Relaxed structures from a DFT study of B on Si's site next to Sc on Si's site in SiC (P63mc)

They can include metastable forms and reference structures, such as a clean host or a free molecule. Learned potentials proposed many of the starting structures, and made any amorphous part.

A periodic cell (BC200ScSi198), relaxed in r2SCAN:
400
Lattice="15.3893 0 0 -7.6947 13.3275 0 0 0 20.1545" pbc="T T T"
Si -0.002 0.001 -0.001
Si 3.077 0 -0.001
Si 6.153 -0.001 0.001
Si 9.231 0.001 0
Si 12.309 0.001 -0.001
Si -1.54 2.665 0.001
Si 1.54 2.663 0.004
Si 4.615 2.664 0.004
Si 7.693 2.666 0
Si 10.771 2.666 -0.001
Si 0.001 5.33 0
Si 3.079 5.331 0
Si 6.155 5.331 -0.001
Si 1.54 7.996 -0.001
Si 4.617 7.997 -0.001
Si 3.076 10.663 -0.001
C 9.231 -0.001 1.889
C 12.308 0 1.889
C 15.387 -0.001 1.889
C 1.542 2.66 1.898
C 4.614 2.661 1.897
C 7.693 2.664 1.89
C 10.771 2.664 1.889
C 13.85 2.664 1.891
C -3.077 5.328 1.887
C 0.002 5.327 1.889
C 3.079 5.329 1.89
C 6.155 5.329 1.89
C 9.233 5.329 1.887
C -1.537 7.993 1.886
C 1.541 7.995 1.889
C 4.617 7.996 1.89
C 7.693 7.992 1.882
C 10.773 7.992 1.884
C -3.079 10.66 1.888
C -0.001 10.66 1.888
C 3.075 10.661 1.889
C 6.149 10.662 1.882
C 9.23 10.661 1.886
C -4.617 13.324 1.891
C -1.543 13.324 1.894
Si -0.002 1.775 2.523
Si 3.078 1.766 2.533
Si 6.155 1.774 2.523
Si 9.232 1.776 2.52
Si 12.31 1.776 2.52
Si -1.538 4.44 2.519
Si 1.542 4.439 2.521
Si 4.617 4.44 2.522
Si 7.694 4.44 2.519
Si 10.773 4.441 2.518
Si -3.076 7.104 2.513
Si 0.004 7.104 2.516
Si 3.08 7.106 2.52
Si 6.156 7.106 2.519
Si 9.232 7.106 2.513
Si -4.618 9.769 2.508
Si -1.539 9.769 2.515
Si 1.537 9.772 2.519
Si 4.614 9.774 2.519
Si 7.684 9.769 2.503
Si -6.157 12.442 2.516
Si -3.083 12.435 2.525
Si -0.002 12.436 2.519
Si 3.075 12.438 2.519
Si 6.152 12.438 2.517
C -0.001 1.772 4.42
C 3.079 1.754 4.443
C 6.155 1.771 4.418
C 9.232 1.775 4.416
C 12.31 1.776 4.416
C -1.536 4.439 4.416
C 1.545 4.436 4.415
C 4.62 4.438 4.418
C 7.695 4.439 4.416
C 10.774 4.441 4.415
C -3.073 7.102 4.408
C 0.008 7.101 4.411
C 3.083 7.106 4.416
C 6.158 7.106 4.418
C 9.234 7.105 4.411
C -4.624 9.766 4.4
C -1.539 9.765 4.412
C 1.536 9.771 4.417
C 4.613 9.774 4.417
C 7.675 9.766 4.39
C -6.16 12.44 4.412
C -3.084 12.428 4.43
C -0.002 12.433 4.413
C 3.074 12.438 4.414
C 6.15 12.437 4.412
Si 12.306 -0.001 5.038
Si 1.539 2.66 5.043
Si 4.618 2.66 5.045
Si 7.693 2.661 5.042
Si 10.771 2.663 5.039
Si 13.851 2.662 5.042
Si -3.074 5.326 5.036
Si 0.007 5.324 5.037
Si 3.082 5.328 5.041
Si 6.159 5.329 5.041
Si 9.234 5.328 5.035
Si -4.612 7.989 5.023
Si -1.53 7.985 5.03
Si 1.544 7.993 5.037
Si 4.619 7.997 5.039
Si 7.697 7.999 5.031
Si -3.082 10.644 5.027
Si -0.004 10.658 5.039
Si 3.073 10.662 5.04
Si 6.151 10.664 5.038
Si 9.209 10.655 4.983
Si -1.539 13.32 5.04
Si 1.536 13.325 5.038
Si 7.686 13.321 5.042
Si -4.623 13.299 5.079
C 9.177 10.639 6.836
C 12.302 0 6.926
C -1.538 2.662 6.932
C 1.544 2.663 6.923
C 4.616 2.663 6.926
C 7.692 2.662 6.931
C 10.77 2.666 6.929
C -3.072 5.328 6.927
C 0.012 5.323 6.925
C 3.087 5.33 6.93
C 6.165 5.337 6.932
C 9.236 5.331 6.925
C -4.605 7.988 6.913
C -1.518 7.976 6.916
C 1.548 7.994 6.927
C 4.626 8.001 6.93
C 7.707 8.006 6.935
C -3.086 10.621 6.921
C -0.013 10.657 6.932
C 3.071 10.664 6.93
C 6.152 10.668 6.935
C -1.54 13.314 6.921
C 1.534 13.325 6.926
C 7.679 13.314 6.927
C -4.631 13.266 7.041
Si -3.049 8.844 7.548
Si 9.259 8.912 7.508
Si -4.685 11.394 7.509
Si 1.492 0.899 7.58
Si 4.644 0.894 7.585
Si 7.691 0.882 7.564
Si 10.765 0.888 7.559
Si 13.84 0.884 7.564
Si 0.005 3.55 7.566
Si 3.081 3.55 7.564
Si 6.158 3.558 7.566
Si 9.231 3.554 7.559
Si 12.312 3.551 7.56
Si -1.524 6.204 7.557
Si 1.548 6.217 7.56
Si 4.624 6.224 7.559
Si 7.707 6.233 7.553
Si 10.776 6.216 7.55
Si 0.01 8.878 7.557
Si 3.084 8.888 7.558
Si 6.163 8.897 7.555
Si -1.564 11.542 7.553
Si 7.697 11.543 7.585
Si 1.527 11.551 7.559
Si 4.609 11.555 7.561
C 1.392 0.969 9.419
C 4.727 0.965 9.421
C 10.775 6.235 9.447
C -2.984 8.787 9.444
C 9.503 9.184 9.388
C -4.937 10.78 9.393
C 7.706 0.884 9.458
C 10.76 0.895 9.455
C 13.815 0.886 9.458
C -0.003 3.571 9.459
C 3.082 3.563 9.456
C 6.178 3.604 9.458
C 9.231 3.569 9.454
C 12.307 3.559 9.454
C -1.517 6.197 9.452
C 1.551 6.225 9.455
C 4.632 6.24 9.455
C 7.748 6.306 9.451
C 0.025 8.882 9.453
C 3.097 8.894 9.454
C 6.184 8.922 9.452
C -1.632 11.54 9.451
C 7.756 11.529 9.508
C 1.512 11.552 9.455
C 4.609 11.561 9.456
Sc -4.672 13.064 9.908
Si 6.147 0.017 10.081
Si 9.229 0.005 10.081
Si 12.291 0.01 10.082
Si 15.361 0.013 10.09
Si -1.538 2.669 10.078
Si 1.533 2.671 10.081
Si 4.629 2.677 10.077
Si 7.693 2.673 10.078
Si 10.768 2.672 10.078
Si -3.067 5.334 10.076
Si 0.014 5.326 10.081
Si 3.09 5.335 10.078
Si 9.248 5.347 10.08
Si 6.178 5.375 10.081
Si -4.547 8.004 10.078
Si -1.476 7.952 10.084
Si 1.562 7.999 10.079
Si 4.633 8.011 10.081
Si 7.705 8.084 10.1
Si -3.109 10.504 10.103
Si -0.031 10.657 10.08
Si 3.069 10.669 10.08
Si 6.165 10.698 10.091
B 9.069 10.787 10.22
C 9.195 10.69 11.88
C 6.152 0 11.97
C 9.228 0.003 11.97
C 12.3 0.009 11.971
C 15.374 0.016 11.978
C -1.541 2.674 11.968
C 1.541 2.671 11.97
C 4.621 2.675 11.968
C 7.694 2.672 11.967
C 10.769 2.673 11.967
C -3.075 5.339 11.965
C 0.009 5.334 11.971
C 3.086 5.339 11.967
C 9.238 5.342 11.965
C 6.168 5.352 11.966
C -4.609 8.006 11.957
C -1.523 7.991 11.971
C 1.548 8.001 11.968
C 4.626 8.01 11.966
C 7.719 8.035 11.959
C -3.092 10.65 11.969
C -0.013 10.665 11.966
C 3.069 10.669 11.967
C 6.141 10.679 11.974
C -4.625 13.32 12.058
Si 0.001 1.787 12.6
Si 3.079 1.763 12.59
Si 6.151 1.78 12.597
Si 9.23 1.782 12.598
Si 12.309 1.785 12.598
Si -1.534 4.448 12.597
Si 1.547 4.442 12.6
Si 4.624 4.447 12.595
Si 7.699 4.449 12.596
Si 10.776 4.449 12.597
Si -3.069 7.114 12.597
Si 0.012 7.106 12.605
Si 3.086 7.113 12.598
Si 6.164 7.125 12.592
Si 9.246 7.118 12.592
Si -4.657 9.795 12.569
Si -1.543 9.769 12.602
Si 1.534 9.778 12.596
Si 4.611 9.787 12.6
Si 7.694 9.816 12.592
Si -3.094 12.447 12.601
Si -0.008 12.445 12.599
Si 3.071 12.447 12.602
Si -6.164 12.45 12.598
Si 6.147 12.456 12.604
C 0 1.784 14.497
C 3.079 1.79 14.499
C 6.155 1.779 14.494
C 9.232 1.781 14.494
C 12.31 1.784 14.494
C -1.538 4.449 14.493
C 1.543 4.448 14.496
C 7.697 4.447 14.491
C 10.773 4.448 14.491
C 4.622 4.45 14.492
C -3.078 7.114 14.491
C 0.004 7.11 14.498
C 3.082 7.114 14.493
C 6.163 7.119 14.486
C 9.234 7.115 14.485
C -4.634 9.784 14.476
C -1.543 9.773 14.494
C 1.535 9.777 14.492
C 4.613 9.78 14.494
C 7.691 9.785 14.489
C -6.171 12.436 14.502
C -3.07 12.433 14.502
C -0.001 12.441 14.494
C 3.074 12.444 14.496
C 6.148 12.447 14.498
Si -0.004 0.005 15.119
Si 3.075 0.003 15.103
Si 6.154 0 15.118
Si 9.23 0.004 15.117
Si 12.307 0.007 15.118
Si -1.538 2.67 15.117
Si 1.543 2.67 15.118
Si 4.615 2.67 15.116
Si 7.692 2.668 15.115
Si 10.771 2.67 15.116
Si -3.077 5.336 15.115
Si 0.004 5.333 15.118
Si 3.082 5.335 15.116
Si 6.159 5.337 15.112
Si 9.234 5.336 15.112
Si -4.619 8.008 15.107
Si -1.537 7.998 15.117
Si 1.542 8 15.117
Si 4.619 8.004 15.114
Si 7.697 8.008 15.111
Si -3.085 10.664 15.111
Si -0.004 10.665 15.116
Si 3.074 10.667 15.117
Si 6.152 10.671 15.115
Si 9.225 10.671 15.12
C -0.003 0.005 17.009
C 3.076 0.002 17.002
C 6.155 0.003 17.008
C 9.231 0.003 17.007
C 12.308 0.005 17.007
C -1.54 2.669 17.007
C 1.538 2.669 17.009
C 4.618 2.669 17.008
C 7.693 2.669 17.006
C 10.771 2.669 17.005
C -3.078 5.334 17.004
C 0.001 5.332 17.007
C 3.079 5.333 17.006
C 6.156 5.335 17.003
C 9.233 5.335 17.002
C -4.618 8.001 16.999
C -1.539 7.998 17.005
C 1.54 7.999 17.006
C 4.618 7.999 17.003
C 7.695 8.001 17.001
C -6.158 10.664 17.008
C -3.082 10.661 17.003
C -0.003 10.663 17.005
C 3.075 10.665 17.005
C 6.153 10.666 17.005
Si 1.539 0.89 17.635
Si 4.614 0.891 17.634
Si 7.692 0.891 17.637
Si 10.77 0.892 17.636
Si 13.848 0.892 17.637
Si 0.001 3.555 17.638
Si 3.078 3.555 17.637
Si 6.154 3.557 17.636
Si 9.232 3.557 17.634
Si 12.311 3.556 17.635
Si -1.538 6.22 17.635
Si 1.54 6.221 17.636
Si 4.617 6.222 17.635
Si 7.695 6.223 17.632
Si 10.772 6.223 17.631
Si -3.079 8.887 17.634
Si 0 8.886 17.635
Si 3.078 8.888 17.635
Si 6.156 8.889 17.633
Si 9.234 8.888 17.634
Si -4.619 11.554 17.633
Si -1.543 11.552 17.633
Si 1.536 11.553 17.635
Si 4.614 11.554 17.634
Si 7.693 11.555 17.635
C 1.538 0.888 19.533
C 4.615 0.889 19.532
C 7.692 0.889 19.534
C 10.77 0.89 19.532
C 13.848 0.89 19.533
C 0 3.553 19.535
C 3.077 3.554 19.535
C 6.154 3.555 19.534
C 9.232 3.555 19.531
C 12.31 3.554 19.531
C -1.538 6.218 19.531
C 1.54 6.22 19.532
C 4.617 6.22 19.531
C 7.694 6.219 19.528
C 10.772 6.219 19.528
C -3.078 8.884 19.53
C 0 8.885 19.53
C 3.078 8.886 19.531
C 6.155 8.886 19.528
C 9.233 8.885 19.529
C -4.618 11.551 19.531
C -1.541 11.55 19.53
C 1.537 11.551 19.531
C 4.613 11.552 19.529
C 7.692 11.552 19.531
Si -4.617 7.995 20.149
Si 7.694 7.995 20.148
Si 6.152 10.664 20.149
Si -3.078 5.33 20.152
Si 9.233 5.331 20.151
Si -1.538 7.995 20.151
Si -6.158 10.663 20.15
Si -3.079 10.662 20.152
Si -0.002 10.662 20.152

A periodic cell (BC200ScSi198, charge -1, net moment 1 μB), relaxed in r2SCAN:
400
Lattice="15.3893 0 0 -7.6947 13.3275 0 0 0 20.1545" pbc="T T T"
Si -0.001 0.003 0.003
Si 3.077 0.002 0.001
Si 6.155 0.001 0
Si 9.233 0.001 0
Si 12.312 0.003 0.004
Si -1.539 2.666 0.004
Si 1.537 2.666 0.003
Si 4.615 2.666 0.002
Si 7.694 2.666 0
Si 10.775 2.665 0.004
Si -3.077 5.33 0.003
Si -0.001 5.33 0.003
Si 3.077 5.331 0.002
Si 6.155 5.331 0
Si 9.234 5.331 0.001
Si -4.617 7.997 0
Si -1.538 7.996 0.001
Si 1.538 7.996 0.002
Si 4.616 7.997 0
Si 7.694 7.997 0
Si -6.156 10.663 0
Si -3.078 10.663 0
Si 0 10.662 0
Si 3.078 10.662 0
Si 6.155 10.663 0.001
C 0 0.003 1.892
C 3.078 0.003 1.889
C 6.155 0.001 1.888
C 9.233 0 1.887
C 12.312 0.005 1.895
C -1.537 2.667 1.892
C 1.536 2.666 1.891
C 4.615 2.666 1.89
C 7.694 2.666 1.888
C 10.776 2.665 1.895
C -3.076 5.33 1.892
C -0.001 5.329 1.891
C 3.078 5.332 1.889
C 6.156 5.332 1.888
C 9.233 5.332 1.889
C -4.617 7.997 1.887
C -1.537 7.996 1.889
C 1.537 7.996 1.89
C 4.617 7.997 1.888
C 7.695 7.997 1.888
C -6.156 10.663 1.887
C -3.078 10.663 1.888
C 0 10.662 1.888
C 3.077 10.662 1.888
C 6.156 10.663 1.889
Si -0.003 1.782 2.533
Si 3.073 1.78 2.528
Si 6.154 1.778 2.52
Si 9.234 1.777 2.52
Si 12.321 1.783 2.538
Si -1.537 4.438 2.533
Si 1.538 4.443 2.526
Si 4.616 4.443 2.521
Si 7.695 4.443 2.52
Si 10.773 4.443 2.522
Si -3.077 7.109 2.519
Si 0 7.103 2.528
Si 3.077 7.108 2.521
Si 6.155 7.109 2.52
Si 9.234 7.108 2.52
Si -4.617 9.774 2.519
Si -1.539 9.773 2.521
Si 1.538 9.773 2.52
Si 4.617 9.774 2.52
Si 7.694 9.775 2.52
Si -6.155 12.44 2.519
Si -3.079 12.441 2.521
Si -0.001 12.439 2.52
Si 3.078 12.44 2.52
Si 6.156 12.44 2.522
C -0.003 1.782 4.428
C 3.07 1.782 4.423
C 6.154 1.778 4.414
C 9.233 1.776 4.411
C 12.327 1.787 4.44
C -1.537 4.439 4.428
C 1.54 4.444 4.413
C 4.617 4.443 4.414
C 7.695 4.443 4.415
C 10.773 4.444 4.414
C -3.078 7.112 4.409
C 0 7.099 4.423
C 3.078 7.109 4.414
C 6.156 7.109 4.415
C 9.234 7.109 4.415
C -4.617 9.774 4.412
C -1.539 9.772 4.415
C 1.538 9.773 4.414
C 4.617 9.775 4.415
C 7.695 9.774 4.415
C -6.153 12.439 4.409
C -3.079 12.441 4.415
C -0.001 12.439 4.414
C 3.076 12.44 4.411
C 6.156 12.439 4.414
Si 0.005 0.001 5.036
Si 3.075 0.006 5.041
Si 6.154 0.001 5.038
Si 9.233 0 5.038
Si 12.311 0.003 5.038
Si 4.612 2.666 5.039
Si 7.694 2.665 5.038
Si 10.774 2.665 5.038
Si -3.075 5.335 5.036
Si 3.075 5.33 5.039
Si 6.155 5.331 5.039
Si 9.236 5.331 5.04
Si -4.615 7.998 5.037
Si -1.536 7.992 5.041
Si 1.536 7.993 5.039
Si 4.616 7.997 5.039
Si 7.695 7.998 5.039
Si -6.154 10.664 5.037
Si -3.078 10.663 5.038
Si -0.001 10.661 5.038
Si 3.076 10.663 5.038
Si 6.156 10.665 5.04
Si -1.516 2.679 5.115
Si 1.525 2.677 5.07
Si 0.003 5.314 5.07
C 3.068 0.014 6.928
C 6.153 0.001 6.927
C 9.232 0 6.926
C 12.309 0.003 6.914
C 1.467 2.719 6.949
C 4.607 2.668 6.925
C 7.692 2.665 6.924
C 10.774 2.663 6.914
C 0.01 5.243 6.949
C -3.08 5.347 6.91
C 3.082 5.334 6.925
C 6.156 5.332 6.927
C 9.235 5.332 6.929
C -4.617 8 6.923
C -1.533 7.982 6.928
C 1.535 7.988 6.925
C 4.617 7.997 6.927
C 7.695 7.998 6.927
C -6.153 10.661 6.923
C -3.079 10.662 6.926
C -0.001 10.66 6.927
C 3.076 10.661 6.924
C 6.156 10.664 6.929
C -7.683 13.318 6.91
C -1.447 2.719 7.042
Si 1.517 0.928 7.546
B 0.083 3.603 7.532
Si 3.048 3.555 7.546
Si -1.516 6.182 7.546
Si 1.525 6.194 7.546
Si 4.61 0.893 7.554
Si 7.693 0.889 7.557
Si 10.777 0.892 7.554
Si 13.87 0.867 7.554
Si 6.149 3.554 7.555
Si 9.234 3.552 7.561
Si 12.302 3.583 7.554
Si 4.615 6.219 7.555
Si 7.695 6.219 7.558
Si 10.775 6.225 7.559
Si -3.074 8.879 7.555
Si 0 8.878 7.554
Si 3.073 8.88 7.555
Si 6.155 8.887 7.558
Si 9.236 8.887 7.557
Si -4.621 11.558 7.555
Si -1.54 11.55 7.556
Si 1.538 11.55 7.557
Si 4.615 11.553 7.561
Si 7.7 11.551 7.559
C 0.325 3.742 9.197
C 13.846 0.673 9.388
C 1.532 0.885 9.447
C 10.769 0.887 9.45
C 3.121 3.563 9.446
C 12.122 3.659 9.388
C -1.546 6.216 9.447
C 1.568 6.253 9.446
C 4.615 0.887 9.452
C 7.689 0.886 9.453
C 6.153 3.556 9.451
C 9.194 3.552 9.454
C 4.623 6.224 9.452
C 7.691 6.222 9.453
C 10.753 6.254 9.454
C -3.079 8.887 9.452
C -0.003 8.886 9.452
C 3.077 8.883 9.451
C 6.155 8.882 9.453
C 9.232 8.885 9.452
C -4.616 11.549 9.452
C 1.534 11.548 9.453
C 4.595 11.518 9.454
C 7.714 11.518 9.454
C -1.541 11.55 9.452
Sc -1.442 2.722 9.836
Si 9.233 0.001 10.073
Si 1.593 2.663 10.052
Si 4.632 2.662 10.076
Si 7.681 2.664 10.076
Si 10.746 2.677 10.068
Si 3.088 5.338 10.073
Si 6.156 5.332 10.074
Si 9.229 5.332 10.072
Si 12.278 5.346 10.072
Si 0.024 5.381 10.052
Si -4.624 8.008 10.077
Si -1.543 7.995 10.072
Si 1.543 8.012 10.076
Si 4.617 7.998 10.074
Si 7.694 7.997 10.074
Si -6.15 10.651 10.077
Si -3.078 10.662 10.074
Si -0.003 10.662 10.075
Si 3.069 10.652 10.076
Si 6.154 10.659 10.072
Si -4.621 13.326 10.072
Si -1.541 13.326 10.074
Si 4.613 13.3 10.068
Si 7.691 13.292 10.072
C 1.535 2.67 11.947
C 0.001 5.327 11.947
C 3.076 0 11.963
C 6.154 -0.001 11.966
C 9.232 0 11.965
C -1.532 2.67 12.042
C 4.618 2.664 11.966
C 7.69 2.664 11.968
C 10.768 2.666 11.963
C 3.079 5.333 11.963
C 6.155 5.331 11.965
C 9.232 5.332 11.965
C 12.307 5.335 11.966
C -4.618 8 11.968
C -1.541 7.996 11.963
C 1.537 7.999 11.966
C 4.616 7.997 11.965
C 7.694 7.997 11.965
C -6.154 10.66 11.968
C -3.079 10.662 11.966
C -0.002 10.662 11.966
C 3.073 10.66 11.968
C 6.155 10.661 11.965
C 4.614 13.324 11.963
C 7.696 13.323 11.966
Si -0.016 1.783 12.591
Si 3.073 1.778 12.589
Si 6.155 1.776 12.598
Si 9.236 1.778 12.594
Si 12.328 1.787 12.582
Si -1.542 4.427 12.591
Si 1.537 4.442 12.585
Si 4.617 4.442 12.594
Si 7.695 4.442 12.594
Si 10.774 4.44 12.592
Si -3.08 7.105 12.595
Si -0.002 7.105 12.589
Si 3.077 7.109 12.594
Si 6.155 7.108 12.594
Si 9.233 7.108 12.594
Si -4.618 9.774 12.598
Si -1.54 9.772 12.594
Si 1.537 9.775 12.598
Si 4.615 9.775 12.594
Si 7.694 9.775 12.594
Si -6.16 12.439 12.595
Si -3.08 12.439 12.594
Si 0 12.44 12.595
Si 3.079 12.441 12.594
Si 6.153 12.442 12.592
C 0.011 1.771 14.498
C 3.077 1.778 14.488
C 6.154 1.777 14.494
C 9.231 1.777 14.493
C 12.302 1.772 14.495
C 1.536 4.442 14.486
C 4.616 4.443 14.491
C 7.694 4.443 14.492
C 10.772 4.442 14.493
C -1.539 4.456 14.498
C -3.08 7.111 14.493
C 0 7.108 14.488
C 3.077 7.108 14.491
C 6.155 7.108 14.491
C 9.233 7.108 14.492
C -4.617 9.774 14.495
C -1.54 9.774 14.492
C 1.537 9.774 14.494
C 4.616 9.774 14.492
C 7.694 9.774 14.492
C -6.155 12.437 14.493
C -3.079 12.439 14.492
C -0.001 12.439 14.492
C 3.075 12.438 14.493
C 6.155 12.44 14.493
Si 0.001 0.001 15.115
Si 3.076 0.001 15.113
Si 6.155 0 15.114
Si 9.233 0.001 15.114
Si 12.309 0.003 15.114
Si -1.54 2.666 15.099
Si 1.537 2.664 15.114
Si 4.615 2.665 15.113
Si 7.695 2.665 15.114
Si 10.773 2.663 15.114
Si -3.077 5.332 15.115
Si -0.003 5.331 15.114
Si 3.075 5.33 15.112
Si 6.155 5.331 15.113
Si 9.235 5.33 15.114
Si -4.617 7.997 15.115
Si -1.54 7.996 15.113
Si 1.537 7.996 15.113
Si 4.616 7.997 15.113
Si 7.694 7.997 15.114
Si -6.157 10.663 15.115
Si -3.079 10.662 15.115
Si -0.001 10.662 15.114
Si 3.077 10.663 15.114
Si 6.155 10.665 15.114
C -0.001 -0.001 17.007
C 3.077 0.001 17.004
C 6.155 0 17.005
C 9.233 0 17.005
C 12.311 -0.001 17.007
C -1.539 2.666 17
C 1.54 2.667 17.006
C 4.615 2.666 17.004
C 7.694 2.666 17.005
C 10.771 2.666 17.007
C -3.08 5.332 17.007
C 0.001 5.332 17.006
C 3.077 5.331 17.003
C 6.155 5.331 17.004
C 9.233 5.331 17.005
C -4.618 7.997 17.006
C -1.539 7.996 17.004
C 1.538 7.996 17.004
C 4.616 7.997 17.004
C 7.694 7.997 17.004
C -6.157 10.662 17.006
C -3.078 10.662 17.005
C -0.001 10.662 17.005
C 3.077 10.662 17.005
C 6.155 10.662 17.005
Si 1.537 0.89 17.635
Si 4.616 0.889 17.635
Si 7.694 0.889 17.635
Si 10.773 0.89 17.636
Si 13.85 0.891 17.634
Si -0.002 3.554 17.634
Si 3.076 3.555 17.636
Si 6.155 3.554 17.635
Si 9.234 3.554 17.637
Si 12.312 3.553 17.634
Si -1.539 6.219 17.635
Si 1.538 6.219 17.636
Si 4.616 6.22 17.634
Si 7.694 6.22 17.635
Si 10.772 6.219 17.637
Si -3.078 8.885 17.635
Si 0 8.885 17.635
Si 3.077 8.885 17.635
Si 6.155 8.886 17.635
Si 9.233 8.885 17.635
Si -4.618 11.552 17.635
Si -1.539 11.551 17.635
Si 1.539 11.551 17.635
Si 4.616 11.552 17.637
Si 7.693 11.552 17.637
C 1.539 0.89 19.532
C 4.616 0.889 19.53
C 7.694 0.889 19.531
C 10.772 0.889 19.533
C 13.85 0.89 19.532
C -0.001 3.554 19.531
C 3.077 3.555 19.532
C 6.155 3.554 19.531
C 9.234 3.554 19.533
C 12.312 3.554 19.532
C -1.539 6.22 19.532
C 1.538 6.22 19.532
C 4.616 6.22 19.53
C 7.694 6.22 19.531
C 10.773 6.219 19.533
C -3.078 8.885 19.531
C 0 8.885 19.53
C 3.077 8.885 19.531
C 6.155 8.886 19.531
C 9.233 8.885 19.53
C -4.617 11.552 19.531
C -1.539 11.551 19.531
C 1.538 11.551 19.531
C 4.616 11.552 19.533
C 7.694 11.552 19.533
